Calculated properties

## Ta5W4(110) surface in I4/mmm, no. 139, 6.8-Å-thick slab
PET-OMAD-S (machine-learned potential) results
specific surface energy: 2.9 J/m²

## Ga2SSeTe(010) surface in Cc, no. 9, 13.7-Å-thick slab
LDA results
E_vac − E_VBM: 5.4 eV

## Au2InAl3 in P-4m2, no. 115, germanium at the indium position, substitution level 1/4
LDA results
remark: doubtful: it includes the strain energy of another functional's geometry
energy of substitution: 0.3 eV

## LaFeAl4(001) surface in Pmma, no. 51, 20.7-Å-thick slab
r²SCAN results
E_vac − EF: 3.0 eV

## YMoN3(110) surface in P21/m, no. 11, 11.9-Å-thick slab
mBEEF results
E_vac − E_VBM: 5.7 eV

## LaY3O6 in R3, no. 146, lutetium at the lanthanum position, substitution level 1/4
r2SCAN+D3(BJ) results
remark: doubtful: it includes the strain energy of another functional's geometry
energy of substitution: -0.2 eV

## Ti4RhPd(101) surface in P4/mmm, no. 123, 11.6-Å-thick slab
HSE06 results
N(E) within ~0.2 eV of EF: 0.517 states/eV per atom

## Co4PdNi3(010) surface in C2/m, no. 12, 6.3-Å-thick slab
PBEsol results
specific surface energy: 2.6 J/m²

## Cd3HgS3Se in Cm, (010) surface, 4.2 Å film
vdW-DF2 results
computed band gap Eg: 1.8 eV

## Ba2CaPd3O6 in Fmmm, no. 69, strontium at the barium position (8-fold site), Sr doping level: 12.5%
TASK results
computed maximum bandgap in the neighbourhood of the Fermi energy: 1.919 eV
computed energy of the lowest unoccupied state relative to the highest occupied state: 1.919 eV

## Gd3SnO in C222, no. 21, indium at the tin position, substitution level 1/6
HISS results
total spin magnetic moment of the cell: 0.133 μB
highest spin moment of any atom: 7.150 μB

## Si4C3Ge in Pmm2, no. 25
r²SCAN results
N(E) within ~0.4 eV of EF: 0.097 states/eV per atom

## Cd4HgS4Te in Cm, no. 8, antimony at the sulfur position (site 3 of 4), substitution level 1/12
r²SCAN results
lattice parameter along the a axis: 14.25 Å
lattice constant b: 4.224 Å
c lattice constant: 10.55 Å
average nearest-neighbor distance at the 4-coordinate dopant site: 2.718 Å
ΔV/V (per-atom volumes): 1.900 %

## NiTa2O6 in P42/mnm, Bi substituting for Ta, 1 in 8
r2SCAN+rVV10 results
total spin magnetic moment of the cell: 8 μB
highest spin moment of any atom: 1.686 μB

## Ga2Al3AsSb4 in P1, no. 1, phosphorus at the antimony position (site 2 of 4), substitution level 1/12
r2SCAN+SOC results
computed maximum bandgap in the neighbourhood of the Fermi energy: 0.711 eV
computed energy of the lowest unoccupied state relative to the highest occupied state: 0.711 eV

## La2Pt3Al4Sn in P-4m2, no. 115
r²SCAN results
lattice parameter along the a axis: 4.382 Å
c lattice constant: 10.62 Å